Crystal & Symmetry & System & Functional & Magnetic moment [μB/atom] \\
\hline
(100) O4 Ti1 V1 surface & Pmma & 3.8 Å film & r2SCAN+D3(BJ)-ATM & 0.2 \\
K2Na3LiNi2O4 & C222 & - & r²SCAN & 0.2 \\
Al1 Mn1 Pt2 & - & (110) thin film, about 12 Å thick, with Ga for the outermost Al & r²SCAN & 1.1 \\
TlMnCl3 & Pnma & (010) surface, 5.6 Å film & r²SCAN & 1.0 \\
Mn2TiS4 & C2/m & - & r²SCAN & 1.1 \\
(100) Co1 Fe1 Ga1 surface & I4mm & 7.1 Å film & HSE & 1.6 \\
orthorhombic dysprosium aluminate & - & - & GGA-PBEsol & 1.0 \\
NaNiO2 & P21/c & - & GGA-PBEsol & 0.2 \\